DFT results

- wurtzite GaN (P63mc), interstitial N next to interstitial N, charge +1, spin 1/2, about C1 symmetry, nucleus: Ga with 4 N at 1.93 to 1.94 Å, 2.72 Å from the atom with the most spin: hybrid DFT (HSE06) (remark: the isotropic part lacks core polarization) ⁶⁹Ga isotropic hyperfine coupling 53.1 MHz, Ga-69 dipolar hyperfine constant A_dip (A∥ = A_iso + 2A_dip) 3.74 MHz